First-principles data

Calculations on P on S's site in free-standing monolayer 2H-WS2 with dielectric-dependent range-separated hybrid r2SCAN (remark: a charge is only barely stable) yield a q at EF = E_VBM + Eg/2 of -1 e, a q_max (stable charge states) of 1 e and a most negative thermodynamically stable charge of -1 e.
Calculations on AlMe2Cl adsorbed on bare rutile GeO2(110) (coverage 0.93 per nm², intact) with r2SCAN+rVV10 (remark: at best metastable, as a reacted form is lower in r2SCAN+rVV10) yield a surface deformation energy of 0.93 eV, an adsorbate distortion energy of 1.06 eV, an adsorbate-slab interaction energy, excluding deformation energies of -4.35 eV and a nonlocal vdW term of the adsorption energy of -0.42 eV.
With scalar-relativistic r2SCAN, we obtain for a pair of neutral Be and Ar atoms in vacuum (lowest electronic state found, positive if the Ar end is positive) a permanent dipole moment (PDM) at R = 0.3 Å of -3.75 D, a permanent dipole moment (PDM) at R = 0.35 Å of -3.37 D, a permanent dipole moment (PDM) at R = 0.4 Å of -3.05 D, a permanent dipole moment (PDM) at R = 0.45 Å of -2.78 D, a permanent dipole moment (PDM) at R = 0.5 Å of -2.56 D and a permanent dipole moment (PDM) at R = 0.6 Å of 1.30 D.
Calculations on the reaction Mo(CO)6(g) + Si2Cl6(g) + 3 H2(g) → MoSi2(s) + 6 CO(g) + 6 HCl(g) with CCSD(T) with measured sublimation enthalpies and rev-vdW-DF2's formation energy of the solid yield an enthalpy change of the reaction at 298 K of 5.19 eV.
With B3LYP-D4/C-PCM with no outer waters, we obtain for aqueous [Cu(H3SiO4)(H2O)] (linear, singlet, ligand bound by 1 O, protonated at O ×3; ligand, in any protonation state: silicate) a length of the O–H bond to the most positive H atom of 0.973 Å, an E_ZPE of 186.8 kJ/mol and a CN of Cu of 2.
Calculations on Se on O's site in InGaZnO4 [P2/m] (with its cations ordered, on the O site with 1 Ga + 3 In neighbours at a mean 2.15 Å, net spin 0 μB at charge +6 and 1 μB at charge +5, in a metastable form at charge +6) with r²SCAN (remark: it has rearranged away from the named sites; the same atoms are lower as another defect; one charge is never the lowest (negative U); an unsure charge correction; one charge would lose its carrier to a band; from an extrapolated curve; such values missed their lab check) yield a Franck–Condon shift dFC in charge state +6, from the geometry of charge state +5 of 2.26 eV and a Franck–Condon shift dFC in charge state +5, from the geometry of charge state +6 of 2.19 eV.
With r2SCAN+rVV10, we obtain for wurtzite GaN with Be on 12.5% of the cation sites and Hf on 12.5% of the cation sites (stress-free, one quasi-random Ga36Be6Hf6N48 cell) (remark: not checked against measurements) a longitudinal wave velocity along the c axis at constant electric displacement of 6.96 km/s.
With rev-vdW-DF2, we obtain for SiCl2CH3(a) → SiClCH3(a) + Cl(a) on CoSi(100)-Co/Si a Si–Cl distance in the transition state, breaking bond of 2.67 Å, an abs(ν_imag) at the TS, rigid slab of 76 cm-1, a q_ads(TS), net Bader charge of -0.24 e and a ΔE_ZPE‡ for the forward reaction of -0.02 eV.
Calculations on the point defect F_O in sinoite (Si2N2O) (charge +1, atom: O with 2 Si at 1.62 Å, 3.3 Å from the defect) with PBEsol ΔSCF on r2SCAN geometries (remark: such values missed their lab check) yield an O 1s core-level shift relative to the perfect crystal of 0.67 eV.
With HSE06-D3(BJ)//r2SCAN+rVV10, we obtain for a full inhibitor layer of aniline (bound by aniline → C6H6N* + H*, opening a bond of the surface) on amorphous SiO2 with a methylated surface, used as a model of SiOCH, having 2.8 Si-CH3 and 1.4 OH per square nanometer (1.45 nm² cell, 4.1 molecules per nm²) (remark: r2SCAN+rVV10 missed its lab check on layers' densities and losses; one patch of a glass that a learned potential made; sensitive to the site; the layer with a gap isn't in its best packing; the slab may have a lower form; this layer may not form) a ΔEr of re-attaching the weakest-held molecule of -0.55 eV.
Calculations on gaseous SnCl3(acac) (acac: acetylacetonato) with PBE0-D3(BJ) yield a permanent dipole moment of 7.21 D, a HOMO eigenvalue of -7.92 eV, a theoretical frontier orbital energy gap of 5.49 eV, a vibrational zero-point energy of 306.2 kJ/mol, a S⦵(298 K) of 520 J/(mol K) and a harmonic frequency of the strongest IR band of 1647 cm-1.
Calculations on an O atom (bonded to 3 Ga at 1.84 to 2.03 Å) (the lower in coupling of 2 such) in amorphous Ga2O3 (a-Ga2O3) (defect-free, quenched sample 1) with r²SCAN (remark: such values missed their lab check; a learned potential made the glass) yield an oxygen-17 quadrupolar coupling C_Q of 4.04 MHz and an asymmetry parameter of the nuclear quadrupole interaction of 0.46.
Calculations on the CF3⁻ + Si(CF3)2 fragmentation channel in DEA to gaseous Si(CF3)3 with ωB97M-V//ωB97X-D3(BJ) (remark: not checked against measurements) yield an Eth (thermochemical, 0 K) of 0.40 eV.
With rev-vdW-DF2, we obtain for Al(C2H5)F2 on Al-terminated Al3Ta(110) a zero-point energy change on adsorption (ΔZPE) of 0 eV, a net charge of the adsorbed species by Bader analysis of -0.85 e, a work function change upon adsorption at one adsorbate per 1.4 nm² of 0.15 eV and an ω_max of the adsorbate (harmonic) of 2962 cm-1.
Calculations on an O atom (bonded to 1 In and 3 Zn; 3.03 Å from the defect) at an O vacancy (charge +2; the missing O was bonded to 1 Ga and 3 Zn; nearest metals Zn at 1.8 Å, Zn at 2.3 Å, Zn at 2.3 Å, Ga at 2.3 Å and Ga at 3.2 Å) in non-crystalline In–Ga–Zn oxide with [In]:[Ga]:[Zn] = 1:1:4 with r²SCAN (remark: such values missed their lab check; a learned potential made the glass; includes a lasting rearrangement of the glass) yield an oxygen-17 quadrupolar coupling C_Q of 3.76 MHz and an asymmetry parameter of the nuclear quadrupole interaction of 0.65.
Calculations on ZrBe2 [P6/mmm] with r²SCAN (remark: the lattice has imaginary phonons at 295 K in one or more functionals) yield a lattice parameter a of 3.8155 Å and a lattice parameter c of 3.2484 Å. Experiment gives ZrBe2 (P6/mmm) a = 3.82, c = 3.24 Å (AlB2 type, X-ray diffraction).
With HSE06 (relaxed in HSE06) + transition-state theory with r2SCAN prefactors, we obtain for V_O in a-In-Ga-O (In:Ga = 3:1) (180-atom sample no. 3) (remark: a learned potential made the glass; not checked against measurements) a common logarithm of the defect's diffusion coefficient in cm² s⁻¹, charge state +2, 100 °C of -18.5, a common logarithm of the defect's diffusion coefficient in cm² s⁻¹, charge state +2, 200 °C of -14.8, a common logarithm of the defect's diffusion coefficient in cm² s⁻¹, charge state +2, 300 °C of -12.4 and a common logarithm of the defect's diffusion coefficient in cm² s⁻¹, charge state +2, 400 °C of -10.8.
With r2SCAN+rVV10, we obtain for Pca2_1 Hf0.5Zr0.5O2:Sn with 6.25% Sn on the cation sublattice and 3.12% uncompensated O vacancies on the O sublattice (stress-free, one quasi-random Hf15Zr15Sn2O62 cell, uniform polarization reversal with the polar and spacer layers swapping roles) (remark: not checked against measurements) an energy barrier for polarization reversal of 68.1 meV per formula unit, an energy of the polarization-reversed state with respect to the starting state, for a fixed dopant arrangement of 42.5 meV per formula unit and a Ps = ΔP/2 along the c axis of 48.6 μC cm⁻².
Calculations on an O atom (bonded to 1 In and 2 Ga at 1.79 to 2.06 Å) in a-In-Ga-O (cation ratio In:Ga = 1:1) (defect-free, quenched sample 2) with HSE06 on r2SCAN geometries (remark: such values missed their lab check; a learned potential made the glass) yield an oxygen-17 quadrupolar coupling C_Q of 5.12 MHz.
With optB88-vdW//rev-vdW-DF2, we obtain for the reaction hfac* → CF2C(O)CHC(CF3)O* + F* on Cu(111) (hfac: hexafluoroacetylacetonate) (remark: the same calculation in rev-vdW-DF2 missed its lab check) a forward barrier Ea,fwd, referenced to the adsorbed reactant of 0.87 eV.
Calculations on hcp Ru(0001) with one adsorbed H atom per cell (101 Å² surface cell) with r2SCAN + Boltzmann transport (remark: this method missed its lab check) yield a diffuse scattering fraction 1 - p (0 for specular scattering) of 0.117, a slope of film resistivity versus inverse thickness per surface, thick-film limit of 0.84 μΩ cm nm, a diffuse surface scattering cross section per defect of 8.3 Å² and a ρt (defective) − ρt (clean), scaled to an areal defect density of 1 nm⁻² of 0.60 μΩ cm nm.
With ωB97M-V//PBE0-D3(BJ), we obtain for the gas-phase reaction GaF3 + H2S → GaF2(SH) + HF (remark: not checked against measurements) a reaction enthalpy at 298 K of -23.4 kJ/mol, a reaction Gibbs energy, ΔrG, at T = 298 K and p = 1 bar of -24 kJ/mol, a reaction Gibbs energy, ΔrG, at T = 500 K and p = 1 bar of -25 kJ/mol and a reaction Gibbs energy, ΔrG, at T = 700 K and p = 1 bar of -27 kJ/mol.
Calculations on SiCl2_ads on rhodium (211) with detailed balance with unit sticking on RPBE//rev-vdW-DF2 (remark: the same calculation in rev-vdW-DF2 missed its lab check on binding energies; some starts fell apart, so it may be short-lived) yield a log10 of the desorption rate constant in s⁻¹ at 200 °C of -12.1, a log10 of the desorption rate constant in s⁻¹ at 300 °C of -7.1 and a log10 of the desorption rate constant in s⁻¹ at 400 °C of -3.6.
With transition-state theory on rev-vdW-DF2 on r2SCAN+rVV10 geometries, we obtain for one He atom in BPSG (Si28B6P4O75 model, Si:B:P = 14:3:2) (remark: not checked against measurements; the glass is a bond-switching model; uncertain by an order of magnitude or more; a real film may be far more permeable) a common logarithm of the infinite-dilution permeability in mol m⁻¹ s⁻¹ Pa⁻¹ at T = 25 °C (median of 5 supercells) of -16.6, a common logarithm of the infinite-dilution permeability in mol m⁻¹ s⁻¹ Pa⁻¹ at T = 200 °C (median of 5 supercells) of -15.2, a common logarithm of the infinite-dilution permeability in mol m⁻¹ s⁻¹ Pa⁻¹ at T = 400 °C (median of 5 supercells) of -14.5 and a common logarithm of the infinite-dilution permeability in mol m⁻¹ s⁻¹ Pa⁻¹ at T = 900 °C (median of 5 supercells) of -13.8.